DFT results

According to PBEsol ΔSCF on r²SCAN+rVV10 geometries, a C atom (in C2H5O; bonded to 2 H, O and C) of reacted Si(OEt)4 (split into C6H15O3Si (on O) and C2H5O (on Si)) on amorphous SiO2 after drying, with 1.4 free OH/nm² and exposed, strained Si centers (coverage 0.69 × 10¹⁴ cm⁻²) (remark: not checked against measurements; one small patch, and a learned potential made the glass; the surface is metastable, as it has a lower form; other products may be lower) has a core-level C 1s binding-energy shift (relative to C bonded to 2 H, O and C in gaseous Si(OEt)4) of 0.18 eV.